{"compound": "Mo(acac)3* → Mo(acac)2* + acac* on Si-precovered Mo(110) (11.4 Si/nm²)", "system": "1.75 nm² cell, acac: acetylacetonate", "method": "RPBE//rev-vdW-DF2", "remark": "the barrier may be far too high, as the path may not begin at the reactant's lowest pose; the path may rise further; only an estimate, as no saddle converged", "energy of the transition state relative to the gas-phase reactant [eV]": 1.89}
{"compound": "diffusion of the Ta vacancy in bulk WC-type TaN", "method": "r2SCAN meta-GGA", "remark": "not checked against measurements", "migration barrier [eV]": 2.05}